- atomic H adsorbed on Al/Rh-terminated RhAl(110) precovered with 4.0 Al(CH3) per nm², 1.01 nm² cell: optB88-vdW//rev-vdW-DF2 (remark: the same calculation in rev-vdW-DF2 missed its lab check on clean surfaces) formation energy (against H2(g)) -0.32 eV, change in adsorption energy from the clean surface (positive if weaker) 0.11 eV
- interstitial O near the interface of SiO2 on the polar faces of 4H-SiC, 0.6 Å into the amorphous SiO2 from interface 2, the C face, (000-1), of 4H-SiC against SiO2, bonded to 2 Si at charge 0, bonded to 2 Si at charge -2, Fermi level at the VBM of 4H-SiC, against O2 molecules: hybrid DFT (HSE06) (remark: one site in one model; includes a wider rearrangement of the stack; its rebonding leaves an atom further out short of a bond; the defect moves or rebonds away from this site; not checked against measurements) formation energy (charge -1) 0.87 eV
- missing indium atom near the interface of In0.5Ga0.5As coherently grown on InP(001), 3.7 Å into the InP from interface 1, at a site bonded to 4 P, Fermi level at the VBM of In0.5Ga0.5As, against tetragonal In: DFT (r2SCAN) (remark: one site in one model; the defect moves or rebonds away from this site; not converged with the cell's size; not checked against measurements) formation energy (charge -1) 4.24 eV
- interstitial chlorine in amorphous indium gallium zinc oxide (In:Ga:Zn = 1:4:1), site where the -1 charge state is a chloride anion, Cl coordinated to one Zn at 2.43 Å and two In at 2.83 and 3.00 Å, E_F at the conduction band edge, with respect to 1/2 Cl2: DFT (r2SCAN) (remark: a learned potential made the glass; not checked against measurements; one site in one model) formation energy (charge -1) -0.71 eV
- interstitial H near the interface of non-crystalline SiO2 on β-Ga2O3(010), 1.6 Å into the amorphous SiO2 from interface 2, bonded to 1 O at charge +1, bonded to 1 Ga at charge -1, Fermi level at the VBM of β-Ga2O3, against H2 molecules: hybrid DFT (HSE06) (remark: one site in one model; not checked against measurements) formation energy (charge +1) -3.87 eV
- interstitial H near the interface of Al2O3 on cation-terminated In0.5Ga0.5As(001), 4.3 Å into the In0.5Ga0.5As from interface 1, the upper cation-terminated (001) face of In0.5Ga0.5As against Al2O3, bonded to 1 As at charge +1, bonded to 1 Ga at charge -1, Fermi level at the VBM of In0.5Ga0.5As, against H2 molecules: HISS (remark: one site in one model; its depth differs with its charge; not checked against measurements) formation energy (charge +1) 0.46 eV
- Ti(CH3NCH2)(N(CH3)2) adsorbed on Al-terminated Al3Ti(110) precovered with 8.6 C per nm², surface cell area 1.4 nm²: RPBE//rev-vdW-DF2 (remark: the same calculation in rev-vdW-DF2 missed its lab check on clean surfaces; the surface itself rearranges; the layer rearranges into a higher form than its reference, and a lower one may exist; the layer has a lower arrangement that the search missed; may include a further rebuilding of the surface) formation energy (against Ti(s), CH4(g), NH3(g) and H2(g)) 2.56 eV
- N vacancy close to the GaN(1-100)/Si3N4 interface, 5.2 Å inside amorphous Si3N4 from interface 2, site coordinated by 3 Si, Fermi level at the valence band maximum of GaN, relative to N2 molecules: hybrid DFT (HSE06) (remark: one site in one model; not checked against measurements) formation energy (charge +1) -0.87 eV, formation energy (charge 0) 3.05 eV, formation energy (charge -1) 6.89 eV
- cyclo[C(CH)CCCCH(O)] adsorbed on Ir(100): optB88-vdW//rev-vdW-DF2 (remark: the same calculation in rev-vdW-DF2 missed its lab check) formation energy (against CH4(g), H2O(g) and H2(g)) 8.54 eV
- PF2/RuAl(110) with mixed Al/Ru termination: rev-vdW-DF2 (remark: this method missed its lab check) formation energy (against HF(g), PH3(g) and H2(g)) -3.08 eV
- Al(N(CH3)2)Br adsorbed on Al-terminated D023-ZrAl3(110): RPBE//rev-vdW-DF2 (remark: the same calculation in rev-vdW-DF2 missed its lab check) formation energy (against Al(s), HBr(g), CH4(g), NH3(g) and H2(g)) -0.10 eV
- SiH2I adsorbed on Ni-terminated δ-Ni2Si(100) (axes b < a < c) precovered with 22.9 Ni per nm², surface cell area 1.05 nm²: optB88-vdW//rev-vdW-DF2 (remark: the same calculation in rev-vdW-DF2 missed its lab check on clean surfaces; an adsorbed state may be short-lived) formation energy (against SiH4(g), HI(g) and H2(g)) -3.21 eV